DFT results

gaseous In(allyl)3, name: tris(allyl)indium by ωB97M-V//ωB97X-D3(BJ) → energy change of the cation on relaxation from the neutral geometry -0.86 eV, anion relaxation energy (E_relaxed − E_neutral geometry) -0.82 eV
gaseous AsCl2(NHMe), name: dichloro(methylamino)arsine by ωB97M-V//ωB97X-D3(BJ) (remark: the ion is at best metastable) → energy change of the cation on relaxation from the neutral geometry -0.77 eV
gaseous PHCl2, name: dichlorophosphine by ωB97M-V//ωB97X-D3(BJ) → energy change of the cation on relaxation from the neutral geometry -0.56 eV
gaseous AlEt2, name: diethylaluminium by ωB97M-V//ωB97X-D3(BJ) → energy change of the cation on relaxation from the neutral geometry -0.85 eV, anion relaxation energy (E_relaxed − E_neutral geometry) -0.24 eV
gaseous SiF2(OiPr), name: difluoro(isopropoxo)silicon by ωB97M-V//ωB97X-D3(BJ) → energy change of the cation on relaxation from the neutral geometry -1.63 eV, anion relaxation energy (E_relaxed − E_neutral geometry) -0.89 eV
gaseous CH2BrI, name: bromoiodomethane by ωB97M-V//ωB97X-D3(BJ) → cation relaxation energy (E_rearranged − E_neutral geometry) -0.28 eV
gaseous BMe2(O2CH), name: (formato)dimethylborane by ωB97M-V//ωB97X-D3(BJ) → energy change of the cation on relaxation from the neutral geometry -1.13 eV
gaseous WH2, name: tungsten dihydride by ωB97M-V//ωB97X-D3(BJ) → cation relaxation energy (E_rearranged − E_neutral geometry) -0.26 eV
gaseous Si(NMe2)2, name: bis(dimethylamido)silicon by ωB97M-V//ωB97X-D3(BJ) → energy change of the cation on relaxation from the neutral geometry -0.25 eV
gaseous Se(OMe)2, name: dimethoxoselenium by ωB97M-V//ωB97X-D3(BJ) → energy change of the cation on relaxation from the neutral geometry -0.46 eV
gaseous HfCpH2, name: (cyclopentadienyl)dihydridohafnium by ωB97M-V//ωB97X-D3(BJ) → energy change of the cation on relaxation from the neutral geometry -0.36 eV
gaseous SbCl2, name: antimony dichloride by ωB97M-V//ωB97X-D3(BJ) → energy change of the cation on relaxation from the neutral geometry -0.11 eV
gaseous AlH3(C2H4), name: (ethylene)trihydridoaluminium by ωB97M-V//ωB97X-D3(BJ) → cation relaxation energy (E_rearranged − E_neutral geometry) -3.03 eV
gaseous Si(SiMe3)Cl2, name: dichloro(trimethylsilyl)silicon by ωB97M-V//ωB97X-D3(BJ) → energy change of the cation on relaxation from the neutral geometry -0.93 eV, anion relaxation energy (E_relaxed − E_neutral geometry) -0.79 eV
gaseous SiF2Br, name: bromodifluorosilyl radical by ωB97M-V//ωB97X-D3(BJ) → energy change of the cation on relaxation from the neutral geometry -1.37 eV, anion relaxation energy (E_relaxed − E_neutral geometry) -0.92 eV
gaseous Rh(acac)3, name: tris(acetylacetonato)rhodium by ωB97M-V//ωB97X-D3(BJ) → energy change of the cation on relaxation from the neutral geometry -0.27 eV
gaseous CuCp(NH3), name: ammine(cyclopentadienyl)copper by ωB97M-V//ωB97X-D3(BJ) → energy change of the cation on relaxation from the neutral geometry -0.10 eV
gaseous RuCp2, name: bis(cyclopentadienyl)ruthenium by ωB97M-V//ωB97X-D3(BJ) → energy change of the cation on relaxation from the neutral geometry -0.20 eV
gaseous InH(OMe)2, name: hydridodimethoxoindium by ωB97M-V//ωB97X-D3(BJ) → cation relaxation energy (E_rearranged − E_neutral geometry) -1.37 eV
gaseous Al(SiH3)3, name: tris(silyl)aluminium by ωB97M-V//ωB97X-D3(BJ) → energy change of the cation on relaxation from the neutral geometry -0.86 eV, anion relaxation energy (E_relaxed − E_neutral geometry) -0.30 eV
gaseous Ru(NH2)2, name: diamidoruthenium by ωB97M-V//ωB97X-D3(BJ) (remark: a ground state's spin is unsure) → energy change of the cation on relaxation from the neutral geometry -0.23 eV
gaseous SiEt(NMe2)2, name: bis(dimethylamido)(ethyl)silicon by ωB97M-V//ωB97X-D3(BJ) → energy change of the cation on relaxation from the neutral geometry -1.31 eV, anion relaxation energy (E_relaxed − E_neutral geometry) -0.74 eV
gaseous TeMe(SMe), name: (methanethiolato)(methyl)tellurium by ωB97M-V//ωB97X-D3(BJ) → energy change of the cation on relaxation from the neutral geometry -0.46 eV
gaseous ZrF(NH2), name: amidofluorozirconium by ωB97M-V//ωB97X-D3(BJ) (remark: a ground state's spin is unsure) → energy change of the cation on relaxation from the neutral geometry -0.18 eV, anion relaxation energy (E_relaxed − E_neutral geometry) -0.05 eV